First-principles data

hexagonal CaAsPO6 [P-6c2]
functional: DFT-r2SCAN
theoretical density: 4.14 g/cm3
signed distance to the hull of all other phases (positive above): 111 meV per atom
cohesive energy per atom: 5.04 eV/atom

rhombohedral Ti2Ir4BeZn [R-3m]
functional: DFT-r2SCAN
formation energy from the elements: -0.84 eV/atom

ZnSb2 [P21/c]
functional: r2SCAN+rVV10
formation energy from the elements: -0.06 eV/atom

Cs4SnSeS3 [P-43n], temperature: 300
functional: Boltzmann equation in PET-MAD, on a structure that the potential relaxed and DFT didn't
MLIP-BTE ⟨κ_lat⟩ at 300 K: 0.42 W/m·K
maximum directional lattice thermal conductivity κ_lat at T = 300 K (BTE with MLIP force constants): 0.42 W/m·K
Boltzmann-transport lattice thermal conductivity κ_l along the poorest-conducting direction at 300 K from a machine-learned force field: 0.42 W/m·K
max/min LTC anisotropy at 300 K (MLIP-BTE): 1.00
MLIP-BTE average κ_lat at 300 K with no isotope scattering: 0.42 W/m·K
mean frequency-normalised phonon linewidth at 300 K from MLIP-based Boltzmann transport: 6.96 %